optB88-vdW//rev-vdW-DF2 run on the reaction CH2C(C)CO* → CH2CC* + CO* on Ru(10-15) (remark: the same calculation in rev-vdW-DF2 missed its lab check) finished: E_a from the adsorbed reactant = 0.09 eV
rev-vdW-DF2 run on H-transfer step from adsorbed CHC to the Rh(211) surface, CHC* → C2* + H* (remark: this method missed its lab check) finished: E_a from the adsorbed reactant = 1.05 eV
optB88-vdW//rev-vdW-DF2 run on dissociation of adsorbed cyclo[CH(CH₃)CH₂CH₂CH₂CH₂CH₂] into cyclo[C(CH₃)CH₂CH₂CH₂CH₂CH₂]* and H* on Mo(110) (remark: the same calculation in rev-vdW-DF2 missed its lab check) finished: E_a from the adsorbed reactant = 1.02 eV, apparent activation energy relative to the gas-phase reactant = 0.17 eV
r2SCAN+rVV10//rev-vdW-DF2 run on the reaction CNH* → CN* + H* on Co/Si-terminated CoSi2(110) (remark: the same calculation in rev-vdW-DF2 missed its lab check) finished: E_a from the adsorbed reactant = 0.65 eV